1. monoclinic CdCl5MnNa in No. 15: HSE06 hybrid DFT theoretical band gap 4.6 eV
2. trigonal CaF6Ge in No. 149: HSE06 hybrid DFT theoretical band gap 8.9 eV
3. monoclinic FNa2O2Ti in No. 12: HSE06 hybrid DFT theoretical band gap 2.4 eV
4. rhombohedral C12H18 in No. 148: HSE06 hybrid DFT theoretical band gap 4.9 eV
5. monoclinic BaPS4Tl in No. 11: HSE06 hybrid DFT theoretical band gap 3.0 eV
6. hexagonal Cl9Cs3V2 in No. 194: HSE06 hybrid DFT theoretical band gap 2.8 eV
7. AgMoBrCl6 in P1: HSE06 hybrid DFT theoretical band gap 0.8 eV
8. Rb2YNpS4 in P2/m: HSE06 hybrid DFT theoretical band gap 2.0 eV
9. YCmO4 in R-3m: HSE06 hybrid DFT theoretical band gap 0.0 eV
10. monoclinic F6K3Pu in No. 14: HSE06 hybrid DFT theoretical band gap 3.7 eV
11. tetragonal AgCl2F2Rb2 in No. 139: r2SCAN meta-GGA theoretical band gap 0.0 eV
12. tetragonal Cl5Cs2Cu in No. 107: HSE06 hybrid DFT theoretical band gap 1.1 eV
13. tetragonal AuBa2CuO4 in No. 123: r2SCAN meta-GGA theoretical band gap 0.0 eV
14. orthorhombic F5FeLi2 in No. 63: r²SCAN+U theoretical band gap 3.7 eV
15. NbTe4 in P4/mcc: HSE06 hybrid DFT theoretical band gap 0.0 eV [lab value: band gap 0 eV (metallic, no gap)]
16. orthorhombic BrI2Tl3 in No. 71: r²SCAN+rVV10 theoretical band gap 2.2 eV
17. Zr4Mn in I4/m: r2SCAN meta-GGA theoretical band gap 0.0 eV
18. monoclinic CCo2GeLa2Sn in No. 8: r2SCAN meta-GGA theoretical band gap 0.0 eV
19. NaNiAlF6 in P42nm: HSE06 hybrid DFT theoretical band gap 6.5 eV
20. tetragonal CoRuSi2Y in No. 119: HSE06 hybrid DFT theoretical band gap 0.0 eV
21. orthorhombic Ag2Br2SeZn in No. 36: r²SCAN+rVV10 theoretical band gap 1.5 eV
22. tetragonal CaHNa2Sb in No. 123: HSE06 hybrid DFT theoretical band gap 1.1 eV
23. Li4MnSiO6 in C2: HSE06 hybrid DFT theoretical band gap 4.4 eV
24. monoclinic CeClMoO4 in No. 14: HSE06 hybrid DFT theoretical band gap 2.7 eV
25. alpha′H-Ca2O4Si in No. 62: r2SCAN meta-GGA theoretical band gap 5.2 eV
26. tetragonal Os4TaTi5 in No. 123: r2SCAN meta-GGA theoretical band gap 0.0 eV
27. orthorhombic S3Tl2 in No. 36: HSE06 hybrid DFT theoretical band gap 1.3 eV
28. RaGa2Te4 in I422: HSE06 hybrid DFT theoretical band gap 1.3 eV
29. cubic Ag3Te4TiTl in No. 215: HSE06 hybrid DFT theoretical band gap 1.9 eV
30. monoclinic F7MoSr in No. 4: HSE06 hybrid DFT theoretical band gap 2.2 eV
31. triclinic C10H20O2Si in No. 2: HSE06 hybrid DFT theoretical band gap 6.8 eV
32. hexagonal ScZn3 in No. 194: r2SCAN meta-GGA theoretical band gap 0.0 eV